Computed values

Within DFT-r2SCAN, a Zn atom (bonded to 4 O; 3.59 Å from the defect) at an O vacancy (charge 0; the missing O was bonded to 3 In and 1 Zn; nearest metals In at 1.7 Å, Zn at 2.0 Å, In at 2.5 Å, In at 2.9 Å and In at 2.9 Å) in low-density amorphous InGaZnO4 (5.53 g/cm³) (remark: not checked against measurements; a learned potential made the glass; with the core hole its sign may differ) is found to have an initial-state Zn 1s binding-energy shift (relative to its element's mean in the defect-free film) of -0.29 eV and an initial-state Zn 1s binding-energy shift (relative to the same atom without the defect) of -0.23 eV.